Simulation summary

Task: estimate the PET-MAD-S 1.6 (machine-learned potential) result for ZrW$_2$N$_3$ [#36].
Answer: bulk modulus B 296 GPa